DFT results

monoclinic ZrO2 in P21/c, Mg on Zr's site next to Ti on Zr's site, charge -1, spin 1/2, about C1 symmetry, nucleus: O with 3 Zr at 2.06 to 2.22 Å, 2.62 Å from the atom with the most spin by PBEsol on HSE06 geometries (remark: this charge is never the stable one; the sign means little, as η is near 1) => ¹⁷O quadrupolar coupling constant CQ -1.84 MHz
Si, H–Pd complex (Hᵢ–Pd(Si)), lowest-energy configuration for each charge state by HSE06 (remark: the spin is unsure) => ΔEf (q = -1, EF = E_VBM) at a hydrostatic volume change ΔV/V0 = -1.5% -4 meV, ΔEf (q = -1, EF = E_VBM) at a hydrostatic volume change ΔV/V0 = +1.5% 0 meV, formation energy relative to the unstrained crystal at -2% biaxial strain in the (001) plane, most stable orientation, defect charge -1, Fermi energy at the valence band edge -270 meV, ΔE_form (-1% strain, uniaxial stress ∥ [110], q = -1, EF at VBM, most stable orientation) -177 meV, ΔE_form (+1% strain, uniaxial stress ∥ [110], q = -1, EF at VBM, most stable orientation) -117 meV
indium zinc oxide (amorphous, 1 In per 1 Zn), O atom (bonded to 2 In and 2 Zn; 3.40 Å from the defect) at interstitial H (charge -1; as a hydroxyl; nearest metals In at 2.2 Å, Zn at 2.3 Å, Zn at 2.3 Å, Zn at 2.5 Å and Zn at 2.8 Å) by r2SCAN (remark: not checked against measurements; a learned potential made the glass; it may ionize in a larger cell; metals trap two of the electrons, and in HSE06 such forms are almost never as stable as charge +1; without the cell's charged background, about 0.2 eV higher per unit of positive charge; with the core hole its sign may differ) => ΔEB(O 1s, initial state) with respect to the pristine-film O average 0.32 eV, defect-induced initial-state shift in the O 1s binding energy of the same atom -0.12 eV
Ni(CO)₄ on Ni-terminated δ-Ni₂Si(100) (b < a < c setting) with 3.8 Cl nm⁻² preadsorbed, cell cross-section 1.05 nm^2 by optB88-vdW//rev-vdW-DF2 (remark: the same calculation in rev-vdW-DF2 missed its lab check on clean surfaces; the layer rearranges into a higher form than its reference, and a lower one may exist; it may split as it lands) => adsorption energy, with more negative values meaning stronger binding -2.01 eV
A-La₂O₃, Al–Al complex (Al(La)–Al(La)), charge +1, spin 1/2, about C1 symmetry, nucleus: Al with 4 O at 1.77 to 1.85 Å and 1 Al at 2.65 Å, part of the defect, 3.35 Å from the atom with the most spin by DD-PBE0 on HSE06 geometries (remark: the isotropic part lacks core polarization) => isotropic ²⁷Al HFCC -1.72 MHz, axial part b of the aluminum-27 hyperfine interaction (A∥ = A_iso + 2b) 0.50 MHz
aqueous reaction of H₂O₂ with Ge(OH)₂F-GeH₃ (a model cluster for germanium) that oxidizes the Ge–Ge bond, multistep oxidation in 1 M etchant with 3 extra explicit solvent waters by ωB97M-V/C-PCM//B3LYP-D4 (remark: this method missed its lab check; in ωB97M-V/SMD it lies below a neighboring minimum, so is no barrier from that side) => relative Gibbs energy of TS1 (Ge-O bond forming and H transfer, 25 °C, separated reactants taken as zero) 43.0 kJ/mol
CHC(O)O(ads) → CO₂(ads) + CH(ads) on Pt(111) by rev-vdW-DF2 (remark: this method missed its lab check) => energy barrier for the surface reaction from the adsorbed initial state 0.70 eV
wurtzite ZnO alloyed with Na and B at 4.17% and 4.17% of the cation sites, respectively, 0 GPa, Zn₄₄Na₂B₂O₄₈ quasirandom supercell, single configuration by r2SCAN+rVV10 => ū (cell-averaged internal parameter) 0.3789